At the ωB97X-D3(BJ) level, the transition state for gas-phase ligand exchange between AlF3 and BBr3 to give AlBrF2 and BBr2F (singlet path, step 2 of 2) shows an aluminum–fluorine distance for the bond that the reaction cleaves of 1.88 Å, an Al-F Mayer bond order (bond broken by the reaction) of 0.49, a boron–bromine distance for the bond that the reaction cleaves of 2.45 Å, a B-Br Mayer bond order (bond broken by the reaction) of 0.47, an Al-Br internuclear distance for the bond formed in going from reactants to products of 2.31 Å and a Mayer bond order of the new Al–Br bond made by the reaction of 0.90.
According to ωB97X-D3(BJ), the product complex for the gas-phase protonolysis reaction AlHF2 + H2 → AlH2F + HF (singlet) has an aluminum–fluorine distance for the bond that the reaction cleaves of 2.07 Å, an Al-F Mayer bond order (bond broken by the reaction) of 0.34, an internuclear distance R(H-H) of the bond that undergoes scission of 3.19 Å, a Mayer BO for the H-H bond that undergoes cleavage of 0.00, an Al-H internuclear distance for the bond formed in going from reactants to products of 1.58 Å and a Mayer bond order of the new Al–H bond made by the reaction of 0.96.
At the ωB97X-D3(BJ) level, the reactant complex of the gas-phase ligand exchange AlHF2 + AlH3 → AlH2F + AlH2F (singlet) shows an aluminum–fluorine distance for the bond that the reaction cleaves of 1.65 Å, an Al-F Mayer bond order (bond broken by the reaction) of 1.12, an aluminum–hydrogen distance for the bond that the reaction cleaves of 1.75 Å, an Al-H Mayer bond order (bond broken by the reaction) of 0.46, an Al-H internuclear distance for the bond formed in going from reactants to products of 1.71 Å and a Mayer bond order of the new Al–H bond made by the reaction of 0.49.
According to ωB97X-D3(BJ), the product complex for the gas-phase protonolysis reaction AlH2F + H2 → AlH3 + HF (singlet) has an aluminum–fluorine distance for the bond that the reaction cleaves of 2.13 Å, an Al-F Mayer bond order (bond broken by the reaction) of 0.28, an internuclear distance R(H-H) of the bond that undergoes scission of 2.28 Å, a Mayer BO for the H-H bond that undergoes cleavage of 0.00, an Al-H internuclear distance for the bond formed in going from reactants to products of 1.61 Å and a Mayer bond order of the new Al–H bond made by the reaction of 0.93.
According to ωB97X-D3(BJ), the vapor-phase ligand metathesis of AlHF2 with SiH4 giving AlH2F and SiH3F has a first reactant's reacting Al–F bond length of 1.65 Å, a Mayer's bond order for the reacting aluminum-fluorine bond in the first-listed reactant of 1.11, an atomic charge of Al in the first reactant from Hirshfeld population analysis of 0.72 e, a d(Si–H) of the reacting bond in the second reactant of 1.48 Å, a MBO of the reacting Si–H bond in reactant 2 of 0.96 and a Hirshfeld charge on Si in the second reactant of 0.29 e.
According to ωB97X-D3(BJ), the product-side complex on the gas-phase ligand-exchange pathway from Ga(CH3)2F + Al(CH3)3 to Ga(CH3)3 + Al(CH3)2F (singlet) has an Al-F internuclear distance for the bond formed in going from reactants to products of 1.78 Å and a Mayer bond order of the new Al–F bond made by the reaction of 0.67.